First-principles data

DFT (r2SCAN) run on Be2TiO4 (space group R-3), (21-31) surface finished: valence band maximum below the vacuum level = 7.77 eV
DFT (r2SCAN) run on cubic Ba2RuO6 (space group Fm-3m, no. 225) finished: bulk elastic modulus = 65 GPa
G0W0 from r²SCAN (with r²SCAN's spin-orbit coupling added) run on triclinic Zn4In3Al3Sb2N12 (space group P1, no. 1) finished: minimum vertical band gap from one-shot GW with spin-orbit coupling = 2.07 eV, calculated offset of the smallest direct gap above the band gap in G0W0 with SOC = 0.00 eV
hybrid DFT (HSE06) run on hexagonal GdLu2H3O3 (space group P-6, no. 174) finished: average volume per atom = 10.3 A^3/atom
DFT (r2SCAN) run on orthorhombic ZrWMn(121) (space group Imma, no. 74) finished: work function φ = 3.88 eV
hybrid DFT (HSE06) run on Zn4GaAl5S12 (space group P1) finished: average volume per atom = 21.9 A^3/atom
DFT (r2SCAN) run on monoclinic Fe3CoGa (space group Cm, no. 8) finished: shear elastic modulus = 79 GPa, modulus of elasticity = 204 GPa
hybrid DFT (HSE06) run on monoclinic BaSrAl2Ge2N6 (space group Pc, no. 7) finished: heat of formation = -0.87 eV per atom
DFT (r2SCAN) run on orthorhombic La4SiTe3 (space group Cmmm, no. 65) finished: bulk elastic modulus = 56 GPa
hybrid DFT (HSE06) run on trigonal CaMgInSiAs (space group P3m1, no. 156) finished: calculated E_gap = 0.88 eV
DFT (r2SCAN) run on trigonal LuIn3O6 (space group P-3, no. 147) finished: net magnetization = 0.00 μB per atom
DFT (r2SCAN) run on orthorhombic La2Lu3YMoSb2 (space group Amm2, no. 38) finished: mass per unit volume = 7.95 g/cm3, decomposition energy ΔE_d (compound minus competing phases) = 22 meV atom⁻¹, cohesive energy per atom = 4.63 eV per atom, total DOS at the Fermi energy = 0.54 per eV per atom
DFT (r2SCAN) run on tetragonal Na2CaOs4P4 (space group I4/mmm, no. 139) finished: heat of formation = -0.56 eV per atom
HSE06+D3 run on tetragonal GaAlP2 (space group I-42d, no. 122) finished: average volume per atom = 19.8 A^3/atom
DFT (r2SCAN) run on tetragonal Rh2NbGa (space group I4/mmm, no. 139) finished: net magnetization = 0.00 μB per atom
DFT (r2SCAN) run on trigonal LiInN (space group P-3m1, no. 164) finished: Wulff-shape surface energy Σγ_hkl A_hkl/ΣA_hkl = 0.73 J/m2, area fraction of the dominant facet family in the Wulff shape = 64 %, equilibrium morphology flatness = 1.38, elongation of the Wulff polyhedron = 1, sphericity Ψ of the equilibrium particle shape = 0.83, 5 nm particle formation energy = -0.267 eV per atom